Computed values

ordered AlTe0.75Se0.25At (P1), P = 2 GPa by HSE06+D3 → mean atomic volume 32.9 Å³/atom
ordered In0.5Ga0.5Bi (I-42d) by LDA (remark: without LO-TO splitting) → highest phonon wavenumber at q = 0 (without LO–TO splitting) 184 cm-1